Simulation summary

According to r2SCAN+rVV10, the reaction Mo(CO)6 → MoC6O6(CH3)* (in which the surface's Si-C bond parts, with what it took from the surface in brackets) on amorphous SiO2 with 4.1 Si-CH3 groups/nm² (1.45 nm² cell) (remark: one patch of a glass that a learned potential made; the slab may have a lower form) has a net Bader charge of the reacting Si atom at the TS of 3.06 e and a net Bader charge of the reacting O atom at the TS of -1.24 e.

According to r2SCAN+rVV10, the reaction Ru(dmbd)(CO)3 → RuC9H10O3(NH2)* (in which the surface's Si-N bond parts, with what it took from the surface in brackets; Ru(dmbd)(CO)3 = tricarbonyl(2,3-dimethylbutadiene)ruthenium) on amorphous Si3N4 with 4.3 NH2 and 4.3 NH per nm² (1.16 nm² cell) (remark: one patch of a glass that a learned potential made; the slab has a lower form) has a net Bader charge of the reacting Si atom at the TS of 3.18 e, a net Bader charge of the reacting N atom at the TS of -1.26 e, a net Bader charge of the reacting C atom at the TS of 0.99 e and a net Bader charge of the reacting O atom at the TS of -1.27 e.